Calculated properties

amorphous Ge–Te–Se (34 at.% Ge, 23 at.% Te and 43 at.% Se)
functional: r2SCAN+rVV10
remark: a learned potential made the glass
density d: 4.70 g/cc

amorphous yttrium-oxygen (40 at.% Y and 60 at.% O), Be replacing Y
functional: HSE06
remark: this method missed its lab check; a learned potential made the glass
1σ site-to-site variation in the vertical trap level above E<sub>V</sub>, charge state change 0 to -1: 0.30 eV

amorphous Ge–Sb–Te–Se (16 at.% Ge, 19 at.% Sb, 22 at.% Te and 43 at.% Se)
functional: r2SCAN+rVV10
remark: a learned potential made the glass
density d: 5.00 g/cc

amorphous aluminum silicon oxynitride (Al<sub>0.51</sub>Si<sub>0.49</sub>O<sub>0.928</sub>N<sub>0.545</sub>)
functional: r2SCAN+rVV10
remark: a learned potential made the glass; this method failed its lab check; its conductivities tend to be low
k<sub>AF</sub> (T = 600 K): 1.55 W/m·K